{"compound": "Cd₃S₂Te", "space_group": "Imm2", "method": "DFT-HSE06", "calculated lowest direct band-gap energy E_dir [eV]": 1.410}
{"compound": "Mg₂O₆SiSn", "space_group": "C2/m", "method": "PET-OMAD-S (machine-learned potential)", "remark": "doubtful: the cell and its end members may not have kept one structure", "energy relative to the composition-weighted average of MgSiO₃ and MgSnO₃ in their Cmcm forms [meV per atom]": 46.21}
{"compound": "GeLa₂MoO₈", "space_group": "I4̄", "system": "(001) biaxial strain, ε∥ = +2.4%, ε⊥ = 0", "method": "DFT-r2SCAN", "εs": 17.9}
{"compound": "AlBiTeZn", "space_group": "R3m", "system": "lattice parameters set to ZnAlSbTe values", "method": "DFT (LDA)", "calculated VBM–CBM gap [eV]": 0.45}